Computed values

With r2SCAN ΔSCF on r2SCAN+rVV10 geometries, we obtain for a Sn atom (in C8H26N4Sn; bonded to 4 N, and to O of the surface) of reacted Sn(NMe2)4 (turned into C8H26N4Sn (with H2 from the slab, on O)) on α-quartz SiO2(0001) with 9.7 geminal silanols per nm² (coverage 0.70 per nm²) (remark: not checked against measurements; other products may be lower) a core-level Sn 3d5/2 binding-energy shift (relative to Sn bonded to 4 N in gaseous Sn(NMe2)4) of 1.50 eV, an initial-state part of the Sn 3d5/2 shift (relative to Sn bonded to 4 N in gaseous Sn(NMe2)4) of 2.09 eV and a final-state (screening) part of the Sn 3d5/2 shift (relative to Sn bonded to 4 N in gaseous Sn(NMe2)4) of -0.59 eV.